the reaction IrH(PF3)4* → IrH(PF3)3* + PF3* on Al/Ir-terminated IrAl(110) | harmonic transition-state theory on rev-vdW-DF2 (remark: this method missed its lab check on barriers; a lower path, on which other bonds change too, may exist) | log10 of the forward rate constant in s⁻¹ (200 °C): 3.1 | log10 of the forward rate constant in s⁻¹ (300 °C): 4.6 | log10 of the forward rate constant in s⁻¹ (400 °C): 5.7 | log10 of the backward rate constant in s⁻¹ (300 °C, per site at unit coverages): -23.4 | log10 of the reaction probability per collision from the gas (300 °C): -8.5
elementary step Ti(C2H4)(CH3)Cl2* + * → Ti(CH3)Cl2* + C2H4* on Al-terminated Al3Ti(110) | harmonic transition-state theory on r2SCAN+rVV10//rev-vdW-DF2 (remark: the same calculation in rev-vdW-DF2 missed its lab check on barriers) | log10 of the forward rate constant in s⁻¹ (200 °C): 6.6 | log10 of the forward rate constant in s⁻¹ (300 °C): 7.8 | log10 of the forward rate constant in s⁻¹ (400 °C): 8.7
an O vacancy near the interface of amorphous Al2O3 on amorphous InGaZnO4, 0.6 Å into the amorphous Al2O3 from interface 1, total charge 0, reaction: the O vacancy + H2 → 2 H on its cations | HISS + transition-state theory with a kT/h prefactor (remark: one path at one site in one model; an end point may not be fully relaxed; may include a change elsewhere in the stack; its electrons have left the vacancy; not checked against measurements) | log10 of the zero-point-corrected reverse rate per second (at 125 °C): 2.7 | log10 of the zero-point-corrected reverse rate per second (at 400 °C): 7.1
Ga2O3 in the amorphous state, H atom (neighbours Ga at 1.64 Å (which has 4 O), Ga at 1.65 Å (4 O); nearest O at 2.19 and 2.21 Å) at interstitial H (charge -1; as H on metal; nearest metals Ga at 1.6 Å, Ga at 1.7 Å, Ga at 2.5 Å, Ga at 2.6 Å and Ga at 3.2 Å) | LAK on r2SCAN geometries (remark: such values missed their lab check, which had only other elements; a learned potential made the glass; usually not the lowest form at this charge) | quadrupole coupling C_Q of ²H: 0.109 MHz | field-gradient asymmetry η: 0.05